DFT results

Pb5C3Ge2 (P3m1), at 3 GPa by rev-vdW-DF2 -> density of states N(E) averaged over approximately E$_{F}$ ± 0.2 eV 0.289 states/eV per atom